According to r2SCAN, the Σ39 (752)[-111] symmetric tilt grain boundary in fcc Al has a shortest Al–Al interatomic distance of 2.55 angstrom.

At the r2SCAN level, the Σ37 (610)[001] symmetric tilt grain boundary in CsCl-type NiAl shows a shortest Al–Al interatomic distance of 2.56 angstrom, a shortest Al-Ni contact of 2.38 angstrom and a shortest Ni–Ni interatomic distance of 2.35 angstrom.

At the r2SCAN level, the Σ9 (114)[1-10] symmetric tilt grain boundary in CsCl-type RhAl shows a shortest Al–Al interatomic distance of 2.70 angstrom, a shortest Al-Rh contact of 2.45 angstrom and a shortest Rh–Rh interatomic distance of 2.77 angstrom.

According to r2SCAN, the Σ13 (431)[-111] symmetric tilt grain boundary in L12 Al3Sc has a shortest Al–Al interatomic distance of 2.46 angstrom, a shortest Al-Sc contact of 2.74 angstrom and a shortest Sc–Sc interatomic distance of 3.07 angstrom.

At the r2SCAN level, the Σ13 (510)[001] symmetric tilt grain boundary in CsCl-type RuAl shows a shortest Al–Al interatomic distance of 2.63 angstrom, a shortest Al-Ru contact of 2.48 angstrom and a shortest Ru–Ru interatomic distance of 2.33 angstrom.

According to rev-vdW-DF2, CsCl-type AlIr has a minimum Al-Al distance of 3.006 angstrom, a nearest Al–Ir separation of 2.604 angstrom and a minimum Ir-Ir distance of 3.006 angstrom.